- In2Al3As2Sb3 [R3m, no. 160], -4.5% (0001) biaxial strain, out-of-plane dimension fixed: r2SCANh calculated lowest direct band-gap energy E_dir 1.402 eV